Calculated properties

At the PBE level, orthorhombic ordered Cd₀.₂₅Zn₀.₇₅S (#38) shows a formation energy of -0.76 eV/atom.

According to MACE-MPA-0 (machine-learned potential), MnRhCd2 (Fm-3m) has a formation energy of 0.03 eV/atom.